According to r2SCAN on HSE06 geometries, titanium-site platinum in rutile (titanium dioxide) (charge +1, spin 1/2, about C1 symmetry, nucleus: Ti with 6 O at 1.82 to 2.12 Å, 2.12 Å from the atom with the most spin) (remark: hardly checked against measurements for such a metal; in a test radical the isotropic part was over 25% off the all-electron value) has an isotropic part of the ⁴⁷Ti hyperfine tensor of 2.21 MHz and an axial component of the ⁴⁷Ti hyperfine tensor, (A∥ − a<sub>iso</sub>)/2 of -0.15 MHz.